Q: What does r2SCAN give for CsHf2N3 [R-3m]?
A: The calculated band gap is 1.41 eV.

Task: estimate the r2SCAN+rVV10 result for HgSc2F6 [Fd-3m].
Answer: bulk modulus 55 GPa

Task: estimate the r2SCAN result for the (110) surface of LaRu2AsN [Cmcm].
Answer: work function 2.05 eV

Q: What does r2SCAN give for ThP2O7 [Cmcm]?
A: The formation energy is -2.97 eV per atom.

Q: What does r2SCAN give for orthorhombic Cu2GeSe3 [Imm2]?
A: The net magnetic moment is 0.00 μB per atom.

Q: What does HSE06 give for Be4TeS3 [Pmn21]?
A: The volume is 16.1 Å³ per atom.

Q: What does r2SCAN+rVV10 give for BiNb2S4 [Imm2]?
A: The formation energy is -1.06 eV per atom.

Task: estimate the r2SCAN result for Cu2SbTe2 [R-3m].
Answer: net magnetic moment 0.00 μB per atom

Task: estimate the r2SCAN result for Ba3Sr2BiCuTi5O18 [P3m1].
Answer: formation energy -2.98 eV per atom

Q: What does r2SCAN give for LaCu3Rh4O12 [Im-3]?
A: The density is 7.50 g/cm³ and the cohesive energy is 4.84 eV/atom.

Q: What does r2SCAN give for the (0001) surface plane of InSe [P-3m1]?
A: The ionization potential is 5.88 eV.

Task: estimate the r2SCAN result for Ti2B2C [R-3m].
Answer: density 4.68 g/cm³, energy above competing phases 9 meV/atom, cohesive energy 6.93 eV/atom and states at Fermi level 0.10 per eV per atom

Task: estimate the r2SCAN result for LuSn2NbO6 [R3].
Answer: electronic permittivity by r2SCAN 4.62

Task: estimate the revTPSS result for Ta2W2Pt [P4/nmm].
Answer: volume 16.3 Å³ per atom

Task: estimate the r2SCAN result for the (001) surface plane of Ti3Fe9Al4 [P4/mmm].
Answer: surface energy 2.05 J/m²

Q: What does r2SCAN give for CsBa2AgHg2Te2Se2F2 [Cm]?
A: The formation energy is -1.73 eV per atom.

Q: What does r2SCAN give for the (001) surface plane of Mn2Al3 [I4/mmm] (slab: large)?
A: The adsorption energy of NH by r2SCAN is -0.55 eV, the adsorption energy of NH2 by r2SCAN is -1.44 eV and the adsorption energy of NH less that of NH2 by r2SCAN is 0.88 eV.

Q: What does r2SCAN give for the (100) surface plane of Ca2TaN3 [Cmc21]?
A: The ionization potential is 3.13 eV.

Q: What does r2SCAN give for Sr4Ga2HfWO12 [P4/m]?
A: The density is 6.99 g/cm³ and the cohesive energy is 6.02 eV/atom.

Q: What does HSE06 give for Ge3Si [P-4m2]?
A: The calculated band gap is 0.95 eV.

Q: What does LDA give for SrNi3Rh3As4 [P-6m2]?
A: The volume is 14.2 Å³ per atom.

Q: What does r2SCAN give for the (100) surface plane of Ba3Hf5O13 [I-4m2]?
A: The surface energy is 1.21 J/m².

Q: What does r2SCAN+rVV10 give for Hf21Te8Se6 [Imm2]?
A: The shear modulus is 46 GPa and the Young's modulus is 110 GPa.

Task: estimate the LDA result for Ca5Nb35C39 [P4/m].
Answer: density 7.32 g/cm³, energy above competing phases 101 meV/atom and states at Fermi level 0.35 per eV per atom

Q: What does r2SCAN give for the (100) surface plane of Li4Ag11Al [I4/mmm]?
A: The surface energy is 0.93 J/m².

Task: estimate the r2SCAN result for PdTiCl6 [I212121].
Answer: net magnetic moment 0.00 μB per atom

Q: What does r2SCAN give for the (10-1) surface plane of Sr2SmNbO6 [P21/c]?
A: The surface energy is 1.06 J/m².

Q: What does r2SCAN give for Ba2Ti3TaAs4O2 [Pmma]?
A: The net magnetic moment is 0.00 μB per atom.

Q: What does r2SCAN give for the (101) surface plane of La6Cu5Sb8 [I-4]?
A: The surface energy is 0.95 J/m².

Q: What does r2SCAN+rVV10 give for the (111) surface plane of CrB-type YSi [Cmcm]?
A: The work function is 3.68 eV.

Q: What does r2SCAN give for Dy3Ni3Cu [Cmcm]?
A: The volume is 18.1 Å³ per atom.

Task: estimate the HSE06 result for Bi2MgO4 [P42/mbc].
Answer: calculated least direct gap 3.40 eV